Computed values

crystal & symmetry & case & functional & V/N [Å³/atom] \\
\hline
Zn$_{2}$Cd$_{3}$O$_{5}$ & R-3m, No. 166 & -1% uniaxial strain along [0001] & PET-MAD-S 1.6 (machine-learned potential) & 11.6 \\
NbLi$_{4}$O$_{4}$ & I4/m, No. 87 & - & PET-OMAD-S (machine-learned potential) & 10.6 \\